A Sc–Sc defect pair (Sc_Hf–Sc_Hf) in baddeleyite-type hafnium oxide was studied in HSE, where its binding energy (positive if they attract) (Sc_Hf(0) + Sc_Hf(0) → Sc_Hf–Sc_Hf(0)) equals 1.21 eV and its binding energy (positive if they attract) (Sc_Hf(-1) + Sc_Hf(-1) → Sc_Hf–Sc_Hf(-2)) equals -0.18 eV.